At the DFT-r2SCAN level, Ti substituting for Ta in Ta2Ru5As [Pbam] (1 in 8) shows an a-axis length of 5.400 angstrom, a length of lattice vector b of 10.55 angstrom, a unit cell dimension c of 4.068 angstrom, a mean dopant–neighbour distance over the 12 closest atoms of 2.760 angstrom and a volume change per atom of -0.376 %.

At the DFT-HSE06 level, a neutral vacant Al site (Vac_{Al}) in RbAlC2O6 [R-3, No. 148] (40-atom cell, μi = μi(pure element)) (remark: doubtful: it includes the strain energy of another functional's geometry) shows a defect formation enthalpy ΔHf of 14.23 eV.